Calculated properties

Ru(10-15) with adsorbed CH3C(O)CHC(CH2)O; rev-vdW-DF2; net QTAIM charge on the adsorbate: -0.92 e; Δφ on adsorption at 1.35 nm² per adsorbate: -0.29 eV; highest-frequency harmonic mode of the adsorbate: 3079 cm-1
non-crystalline In–Ga–Zn oxide with [In]:[Ga]:[Zn] = 4:2:3, O atom (bonded to 3 In and 1 Zn; 3.37 Å from the defect) at an O vacancy (charge +2; the missing O was bonded to 2 In, 1 Ga and 1 Zn; nearest metals Ga at 2.0 Å, In at 2.1 Å, In at 2.5 Å, Zn at 2.6 Å and Zn at 3.2 Å); r2SCAN (remark: not checked against measurements; a learned potential made the glass; without the cell's charged background, about 0.2 eV higher per unit of positive charge; with the core hole its sign may differ); O 1s binding energy shift in the initial-state approximation, relative to the O mean in the pristine film: -0.22 eV; defect-induced initial-state shift in the O 1s binding energy of the same atom: 0.11 eV
Ir-for-Al substitution at the Σ5 (310)[001] symmetric tilt grain boundary in IrAl of CsCl type, substituting on the most compressed Al site, one antisite atom per 0.85 nm²; r2SCAN (remark: not checked against measurements); energy of the segregated solute minus that of the solute on a substitutional site in bulk IrAl: -0.04 eV
(-111) facet of monoclinic HfO2 bearing 2.3 terminal and 2.3 bridging hydroxyl (OH) groups per square nanometer, reaction O-H* + SiMe3(NMe2) → O-SiMe3* + HNMe2 (SiMe3(NMe2) = (dimethylamino)trimethylsilane), 1.31 nm² supercell, gas pressure 10 Pa; transition-state theory on HSE06-D3(BJ)//r2SCAN+rVV10 (remark: r2SCAN+rVV10 missed its lab check on sticking probabilities; the adsorbed and transition states count from slightly different forms of the surface; the reference surface relaxed to a lower form); activation energy for reaction out of the adsorbed state from the Arrhenius equation at 250 °C: 0.79 eV; log10(k/s⁻¹) from the adsorbed state at 250 °C: 5.1
θ-Al2O3 (C2/m), vacancy of Al next to interstitial H, in its lowest form at each charge; HSE06 (remark: the supercell may bias an open shell's anisotropy; not checked against measurements); P_min (q = 0), lowest principal value of the elastic dipole tensor Pij (P > 0 for expansion): -9.2 eV; intermediate principal elastic dipole component, charge 0 (sign convention: positive = expansive): 1.0 eV; maximum eigenvalue of the elastic dipole tensor Pij for q = 0 (positive = expansive): 6.1 eV
amorphous Si3N4 with 4.3 NH2 and 4.3 NH per nm², HfCl4 adsorbed on a full inhibitor layer of acetic acid (bound by AcOH + NH2* → C2H3O2* + NH3; 4.3 per nm²), 1.16 nm² cell; r2SCAN+rVV10 (remark: one patch of a glass that a learned potential made; the slab has a lower form); nearest-neighbor distance from the molecule's Cl to surface H: 2.47 Å; minimum Hf(molecule)–O(inhibitor) distance: 2.20 Å; height of the precursor Hf atom above the topmost heavy atom of the undisturbed layer: 0.5 Å; net Bader charge on the adsorbed molecule: -0.09 e
sublimation Ga2(OSiMe3)2H4(s) → Ga2(OSiMe3)2H4(g), molecular solid, space group: C2/c, formula units per primitive cell: 2, packing: hypothetical, from the Al analog; PBE0-D4//rev-vdW-DF2 (remark: the same calculation in rev-vdW-DF2 missed its lab check on differences between like compounds); sublimation energy excluding zero-point and thermal contributions: 94.8 kJ mol⁻¹; ΔH_sub(298 K) estimated as ΔE_static − 2RT: 89.8 kJ mol⁻¹; D4 vdW part of the vibrationless sublimation energy: 113.2 kJ mol⁻¹
chlorinated rutile TiO2(110) surface with 2.6 terminal and 2.6 bridging Cl atoms per nm², etch step *TiCl2 + *O + HF(g) + H2O(g) → *TiCl2-F + *O-H + H2O(g) (HF splitting its H-F bond over TiCl2 and O, with H2O as the proton's relay), site containing one Ti center with initial ligands O (1.83, 1.84, 1.96, 2.01 Å) and Cl (2.47, 2.50 Å), 1.15 nm² slab cell; r2SCAN+rVV10 (remark: not checked against measurements; a barrierless path may exist; a higher saddle may lie on the way; includes the strain of a crowded layer; other bonds change too; sensitive to the slab's thickness; the barrier may be largely the molecule's release from another site; the product isn't quite the equation's; the saddle covers only a later part of the step; the saddle covers only part of the step); reverse barrier height referenced to the adsorbed products: 0.23 eV
H-terminated Si0.5Ge0.5(100)-(2×1) with one H per dimer atom, etch step (*Ge)2(*GeH)SiH + F2(g) → (*Ge)(*GeH)SiHF + *GeF (F2 breaking the Si-Ge back bond), fourfold-coordinated Si, initially 1.49 Å from H and 2.38/2.39/2.45 Å from its Ge neighbors, 2.39 Å bond dissociates, 1.22 nm² simulation cell; HSE06-D3(BJ)//r2SCAN+rVV10 (remark: not checked against measurements; one random arrangement of the alloy); product energy relative to the separated reactants: -6.12 eV
gaseous FeS⁻, sextet, anion of: iron monosulfide; PBE0-D3(BJ)//ωB97X-D3(BJ) (remark: the quartet is spin-contaminated, so the true gap may differ much; a ground state's spin is unsure); E_elec(S = 3/2) − E_elec(S = 5/2): 0.15 eV
gaseous WOF4(OMe2), name: (dimethyl ether)tetrafluorooxotungsten; r2SCAN-D4//ωB97X-D3(BJ) (remark: not checked against measurements); IE_v: 10.97 eV; adiabatic ionisation energy (cation relaxes to weakly associated fragments): 10.09 eV; vertical electron affinity: 0.94 eV; adiabatic electron affinity Eea: 1.49 eV; anion vertical detachment energy: 2.11 eV
dissociation of H from adsorbed SiH3OC(CH3)(CHC(CH3)(O)), leaving SiH2OC(CH3)(CHC(CH3)(O))* with H* also adsorbed, at Rh(211); rev-vdW-DF2 (remark: this method missed its lab check; a lower, chelated state may have been missed; it probably has a faster way to split; the saddle is mainly another motion than the bond's breaking); ETS − EIS, with the adsorbed reactant as initial state: 0.12 eV
reaction of Si(CH3)3(OSiH3) with H2O2 in water to give Si(CH3)3(OOH) and SiH3(OH), non-ionized species at 1 mol·L⁻¹ in pure water, solvent not modeled explicitly; DLPNO-CCSD(T)/CBS//B3LYP-D4 plus ωB97M-V/SMD solvation (remark: checked against only a few measurements); free-energy change ΔG from reactants to products at 25 °C: 21.1 kJ mol⁻¹
4H-silicon carbide (P63mc), carbon–oxygen complex (C_i–O_i), 4H polytype, charge +1, Cs symmetry, local vibrational mode: the 4th highest of 4, in a phonon gap; r2SCAN (remark: its lab check passed, but had no case like this); harmonic ¹⁶O → ¹⁸O isotope shift for the defect O atom: -9.7 cm-1; ²⁸Si→³⁰Si isotope shift of the harmonic frequency for one Si atom 1.72 Å from the defect's C: -4.5 cm-1
P-doped stepped Mo(321) (one dopant atom on the Mo site 2.3 Å below the surface); rev-vdW-DF2; perpendicular height of phosphorus measured from the outermost atoms of the clean surface: -2.62 Å; P offset from the lattice site: 0.29 Å; minimum P–Mo interatomic distance: 2.37 Å; Bader charge on P: -0.79 e; maximum host-atom displacement Δr_max: 0.41 Å
gas-phase reaction ZrEt4 + HF → ZrEt3F + C2H6; r2SCAN-D4//PBE0-D3(BJ) (remark: not checked against measurements); reaction enthalpy at 298 K: -251.7 kJ mol⁻¹
the gas-phase reaction Ta(OMe)5 → Ta(OMe)4 + OMe; PBE0-D3(BJ); d(Ta-O) to the leaving ligand in the reactant: 1.918 Å; total Wiberg-Mayer bond index to the leaving ligand: 0.88; reciprocal of the compliance constant of the bond that breaks: 325 N/m; net Bader charge on the leaving group in the reactant: -0.61 e; electronic dissociation energy to unrelaxed fragments: 521 kJ mol⁻¹
amorphous Ga-Zn oxide (Ga:Zn = 1:5), Zn atom (bonded to 4 O; 3.22 Å from the defect) at an O vacancy (charge 0; the missing O was bonded to 1 Ga and 2 Zn; nearest metals Ga at 1.6 Å, Zn at 1.6 Å, Zn at 1.7 Å, Zn at 3.2 Å and Ga at 3.3 Å); HSE06 on r2SCAN geometries (remark: such values missed their lab check; a learned potential made the glass); ⁶⁷Zn quadrupolar coupling constant C_Q: 28.5 MHz
MgO(100) from a bare start, with 8.5 O per nm² substituted, each by 2 F, reaction O(surface) + F2(g) → 2 F(surface) + 1/2 O2(g), surface unit cell of 1.41 nm²; r2SCAN+rVV10 (remark: not checked against measurements; a rebuilt layer, which a real surface needn't reach); avg. reaction energy, zero to current coverage: -5.53 eV
O vacancy near the interface of nitrided SiO2 on Si(001), 5.0 Å into the amorphous SiO2 from interface 1, total charge 0, reaction: Si-Si + H2 → Si-H + H-Si; r2SCAN (remark: one path at one site in one model; not checked against measurements); initial-state energy relative to the isolated neutral site and gas-phase H2: -0.04 eV; ETS relative to neutral site + H2(g): 2.32 eV; final-state energy, EFS, with the bare neutral site and H2 in the gas phase as the energy zero: 0.12 eV
hydroxylated α-cristobalite SiO2(101) (single silanols, 4.9 OH/nm²), Hf atom (in a molecule with no bond to the surface; bonded to O and 11 C) of intact adsorbed Hf(MeCp)2Me(OMe), areal coverage of 0.61 per square nanometer; r2SCAN on r2SCAN+rVV10 geometries; initial-state Bader charge of Hf (no core hole): 2.20 e; final-state Bader charge of Hf, including the core-hole charge: 2.10 e; Bader electrons gained by the adsorbate upon core-hole creation (overestimates the charge transfer): 0.06
reaction Si2H6* → 2 SiH3* on Si-terminated tetragonal MoSi2(112) precovered with 7.3 O per nm², 1.24 nm² surface supercell; r2SCAN+rVV10//rev-vdW-DF2 (remark: not checked against measurements; the surface itself rearranges; the layer rearranges into a lower form than its reference; the layer has a lower arrangement that the search missed; may include a further rebuilding of the surface); ΔrE for separately adsorbed species: -1.67 eV
Cu2O(100) surface bearing 5.6 bridging OH groups per nm², representing the native oxide of copper, tricarbonyl(trimethylenemethane)ruthenium adsorbed on a full inhibitor layer of (dimethylamino)trimethylsilane (bound by SiMe3(NMe2) + H* → SiC3H9* + C2H7N; 2.8 per nm²), 1.43 nm² surface unit cell; r2SCAN+rVV10; minimum C(molecule)–H(inhibitor) distance: 2.80 Å; height of the precursor Ru atom above the topmost heavy atom of the undisturbed layer: 3.8 Å; net Bader charge on the adsorbed molecule: -0.02 e
gas-phase ion-pair formation e⁻ + GeMeI2 → GeI2⁻ + CH3⁺ + e⁻; PBE0-D3(BJ)//ωB97X-D3(BJ) (remark: not checked against measurements); thermochemical threshold Eth(0 K): 9.56 eV
a free-standing (011) film of 8 cation layers cut from monoclinic (P21/c) Hf0.5Zr0.5O2, Hf and Zr in alternate planes, with 3 × (O replaced by NH) on each face per 38 Å² cell; one-shot HSE06 on r2SCAN+rVV10 orbitals and geometries (remark: not checked against measurements); surface energy σ (mean of both faces, relative to the crystal and free NH3 and H2O at 0 K): 2.7 J m⁻²; excess energy over the bulk monoclinic (P21/c) polymorph and free NH3 and H2O molecules at 0 K: 793.0 meV per cation; energy per O-to-NH exchange on the clean film by reaction with NH3 and loss of H2O (products minus reactants): 0.905 eV
ordered In0.75Al0.25As (P-43m), iron incorporated on the aluminum sublattice (Fe_Al), ordered alloy; HSE06; shortest Fe–As separation, defect charge 0: 2.45 Å; off-center displacement of Fe (charge state 0): 0.00 Å; shortest Fe–As separation, defect charge -1: 2.48 Å; off-center displacement of Fe (charge state -1): 0.00 Å
perovskite-phase SrHfO3 with Y occupying 1 of the Hf sites and F occupying 1 of the O sites in 8 formula units, most stable configuration found, fully relaxed cell, P1 symmetry; r2SCAN+rVV10 (remark: not checked against measurements); VBM O fraction: 0.85; VBM Y fraction: 0.10; Hf character of the CBM: 0.85; Sr character of the CBM: 0.10; O character of the CBM: 0.05
wurtzite-phase Al0.67Sc0.33N(0001) layer between two aluminum (111) contacts held at the same potential, 8 cation planes thick, ordered alloy with zigzag chains of the rarer cation, fcc Al strained to fit the film, abrupt single-domain model, with 1 N added for each outermost cation at its top interface, polarized away from the top interface, at the interface that the polarization points away from; r2SCAN+rVV10 (remark: not checked against measurements; an electrode reconstructed); 2D density of N(film)···Al(electrode) close contacts: 50.6 per nm²; min. contact length (film N to electrode Al): 1.86 Å; interatomic distance averaged over N(film)···Al(electrode) contacts: 1.92 Å; 2D density of Sc(film)···Al(electrode) close contacts: 10.9 per nm²; min. contact length (film Sc to electrode Al): 2.91 Å; interatomic distance averaged over Sc(film)···Al(electrode) contacts: 2.92 Å
Ga2O3 (amorphous), O atom (bonded to 3 Ga at 1.85 to 2.08 Å), undefected host, quenched structure no. 1; LAK on r2SCAN geometries (remark: such values missed their lab check; a learned potential made the glass); ¹⁷O quadrupole coupling constant (C_Q): 4.01 MHz
non-crystalline In–Ga–Zn oxide with [In]:[Ga]:[Zn] = 10:1:1, O atom (bonded to 4 In; 3.04 Å from the defect) at an O vacancy (charge 0; the missing O was bonded to 3 In; nearest metals In at 1.8 Å, In at 2.3 Å, In at 2.3 Å, In at 3.1 Å and In at 3.6 Å); r2SCAN (remark: not checked against measurements; a learned potential made the glass; it may ionize in a larger cell; with the core hole its sign may differ); O 1s binding energy shift in the initial-state approximation, relative to the O mean in the pristine film: 0.26 eV; defect-induced initial-state shift in the O 1s binding energy of the same atom: 0.12 eV
tin-doped Hf0.5Zr0.5O2 in the polar Pca2_1 phase, Sn on 12.5% of cation sites, zero external stress, random alloy modelled by one Hf14Zr14Sn4O64 SQS; r2SCAN+rVV10; one third of the trace of the static dielectric tensor at fixed strain: 22.9; low-frequency dielectric constant along [100], the long axis, at constant strain: 19.2; static dielectric constant along b at fixed strain: 24.2; εcc(0) at fixed strain, c being the polar axis: 25.4
aqueous-phase reaction of HF2⁻ with the hydrogen-terminated Si10 cage that cleaves the Si(OH)F-Si bond at an edge site representing the (100) surface, explicit solvation by 3 further H2O, 1 mol dm⁻³ etchant, by an associative mechanism; PBE0-D3(BJ)/SMD//B3LYP-D4 (remark: this method missed its lab check; the change with temperature is unreliable); base-10 logarithm of the per-bond Eyring rate in s⁻¹ at 80 °C and an etchant concentration of 1 mol L⁻¹: 5.7